Computed values

compound & system & theory & result \\
\hline
the first intermediate in the aqueous cleavage of the Si-Si bond of SiH2(OH)-Si(SiH3)2GeH3 (a cluster model of SiGe) by F⁻ & 3 further explicit waters, etchant at 1 mol/L, associative path; at this point: adduct & B3LYP-D4/C-PCM & length of the Si–Si bond to the leaving group 2.375 Å; Si-F bond length (entering group) 1.850 Å; ∠(new ligand–central atom–leaving group) 86 degrees \\
intermediate in the aqueous cleavage of the Si-Si bond of Si(SiH3)2(OH)-SiH3 (a cluster model of silicon) by NH3 & 3 further explicit waters, etchant at 1 mol/L, direct path with no adduct; at this point: with the bond broken and a new group on the center & B3LYP-D4/C-PCM & length of the Si–Si bond to the leaving group 4.002 Å; Si-N bond length (entering group) 1.853 Å; ∠(new ligand–central atom–leaving group) 98 degrees \\
second transition state in the aqueous cleavage of the Si-Si bond of Si(OH)3-SiH3 (a cluster model of silicon) by HF & 4 further explicit waters, etchant at 1 mol/L, associative path; at this point: Si-Si breaks & B3LYP-D4/C-PCM & length of the Si–Si bond to the leaving group 3.265 Å; imaginary frequency magnitude 98 cm-1 \\
third transition state in the aqueous oxidation of the Si-Si bond of Si(OH)3-SiH2OH (a cluster model of silicon) by HO2⁻ & 3 further explicit waters, etchant at 1 mol/L, multistep oxidation; at this point: Si-O forms, Si-Si breaks, O-O breaks and H transfer & B3LYP-D4/C-PCM & length of the Si–Si bond to the leaving group 2.446 Å; imaginary frequency magnitude 391 cm-1 \\